Task: estimate the r²SCAN result for the (0001) face of hexagonal Ti₁₆Hf₈CsC₁₆S₁₂ [P6̄m2] (slab: large).
Answer: adsorption energy of H by r2SCAN -0.02 eV, adsorption energy of OH by r2SCAN 1.08 eV and adsorption energy of H less that of OH by r2SCAN -1.10 eV

Q: What does r²SCAN give for the (111) face of zinc-blende CoN (slab: large)?
A: The adsorption energy of H by r2SCAN is -1.00 eV, the adsorption energy of S by r2SCAN is -0.94 eV and the adsorption energy of H less that of S by r2SCAN is -0.06 eV.

Task: estimate the r²SCAN result for the (112) surface of WNi6Ge [P4/mmm] (slab: large).
Answer: adsorption energy of H by r2SCAN -0.96 eV, adsorption energy of Cl by r2SCAN -1.73 eV and adsorption energy of H less that of Cl by r2SCAN 0.77 eV

Q: What does r²SCAN give for the (210) face of delta-Ni₂Si?
A: The adsorption energy of H by r2SCAN is -0.65 eV, the adsorption energy of N by r2SCAN is -0.01 eV and the adsorption energy of H less that of N by r2SCAN is -0.64 eV.

Task: estimate the r²SCAN result for the (101̄0) face of theta-TaN [P6̄m2] (slab: large).
Answer: adsorption energy of H by r2SCAN -1.35 eV, adsorption energy of N by r2SCAN -1.71 eV and adsorption energy of H less that of N by r2SCAN 0.36 eV

Task: estimate the r²SCAN result for the (111) face of cubic Co₂₃B₆ [Fm3̄m].
Answer: adsorption energy of H by r2SCAN -0.57 eV, adsorption energy of S by r2SCAN -2.41 eV and adsorption energy of H less that of S by r2SCAN 1.83 eV

Q: What does r²SCAN give for the (100) surface of Tl4In2Cr3HfTi2Se16 [C2]?
A: The adsorption energy of H by r2SCAN is -0.06 eV, the adsorption energy of OH by r2SCAN is 0.78 eV and the adsorption energy of H less that of OH by r2SCAN is -0.84 eV.

Task: estimate the r²SCAN result for the (112̄) face of monoclinic Al₂GaFeMn₂ [C2/m].
Answer: adsorption energy of H by r2SCAN -0.44 eV

Task: estimate the r²SCAN result for monoclinic Cu₄NiGe [P2₁/m] (slab: large).
Answer: adsorption energy of H by r2SCAN -0.37 eV

Task: estimate the r²SCAN result for the (112̄) face of monoclinic Zn₂Ag₃Cu [C2/m] (slab: large).
Answer: adsorption energy of H by r2SCAN -0.08 eV, adsorption energy of CO by r2SCAN -0.76 eV and adsorption energy of H less that of CO by r2SCAN 0.68 eV

Q: What does r²SCAN give for the (001) face of monoclinic In₂Rh₂Sb [P2₁/m] (slab: large)?
A: The adsorption energy of H by r2SCAN is -0.26 eV, the adsorption energy of S by r2SCAN is -0.85 eV and the adsorption energy of H less that of S by r2SCAN is 0.59 eV.

Q: What does r²SCAN give for the (001) face of orthorhombic Al₃HgAuPd₃Ni [Amm2] (slab: large)?
A: The adsorption energy of H by r2SCAN is 0.27 eV, the adsorption energy of O by r2SCAN is 2.32 eV and the adsorption energy of H less that of O by r2SCAN is -2.04 eV.

Task: estimate the r²SCAN result for the (100) face of cubic WTi₃C₄ [Pm3̄m] (slab: large).
Answer: adsorption energy of H by r2SCAN -0.17 eV

Task: estimate the r²SCAN result for the (114) face of tetragonal Au₇Pd [I4/mmm] (slab: large).
Answer: adsorption energy of H by r2SCAN -0.17 eV, adsorption energy of O by r2SCAN 2.23 eV and adsorption energy of H less that of O by r2SCAN -2.40 eV

Task: estimate the r²SCAN result for the (011) face of orthorhombic GaAu [Pnma] (slab: large).
Answer: adsorption energy of H by r2SCAN -0.10 eV, adsorption energy of CO by r2SCAN -0.24 eV and adsorption energy of H less that of CO by r2SCAN 0.14 eV

Q: What does r²SCAN give for the (001) surface of Lu3Hf2N5 [I4/mmm] (slab: large)?
A: The adsorption energy of H by r2SCAN is -0.32 eV.

Task: estimate the r²SCAN result for the (110) face of full-Heusler SnHfNi₂.
Answer: adsorption energy of H by r2SCAN -0.94 eV, adsorption energy of CH3 by r2SCAN 0.07 eV and adsorption energy of H less that of CH3 by r2SCAN -1.00 eV

Task: estimate the r²SCAN result for the (111) face of orthorhombic CeBC [Cmcm] (slab: large).
Answer: adsorption energy of H by r2SCAN -0.74 eV

Task: estimate the r²SCAN result for the (001) face of tetragonal IrLaPO [P4/nmm] (slab: large).
Answer: adsorption energy of H by r2SCAN -1.00 eV, adsorption energy of CO by r2SCAN -1.61 eV and adsorption energy of H less that of CO by r2SCAN 0.61 eV

Q: What does r²SCAN give for rhombohedral Al₅Cu₂Ni₃ [R3̄m] (slab: large)?
A: The adsorption energy of H by r2SCAN is -0.34 eV, the adsorption energy of CH3 by r2SCAN is 0.90 eV and the adsorption energy of H less that of CH3 by r2SCAN is -1.25 eV.

Q: What does r²SCAN give for the (0001) face of rhombohedral Co₂GeSi₃ [R3̄m] (slab: large)?
A: The adsorption energy of H by r2SCAN is -0.10 eV, the adsorption energy of CO by r2SCAN is -1.06 eV and the adsorption energy of H less that of CO by r2SCAN is 0.96 eV.

Q: What does r²SCAN give for the (100) surface of Rh3Pt4As10P4 [P21/c] (slab: large)?
A: The adsorption energy of H by r2SCAN is -0.60 eV, the adsorption energy of S by r2SCAN is -0.71 eV and the adsorption energy of H less that of S by r2SCAN is 0.11 eV.

Task: estimate the r²SCAN result for the (001) face of monoclinic Pd₂Ni₇B₈ [C2/m] (slab: large).
Answer: adsorption energy of H by r2SCAN -0.29 eV, adsorption energy of S by r2SCAN -1.07 eV and adsorption energy of H less that of S by r2SCAN 0.78 eV

Q: What does r²SCAN give for the (001) face of tetragonal PbPd₃Fe [I4/mmm] (slab: large)?
A: The adsorption energy of H by r2SCAN is 0.12 eV, the adsorption energy of O by r2SCAN is 1.87 eV and the adsorption energy of H less that of O by r2SCAN is -1.75 eV.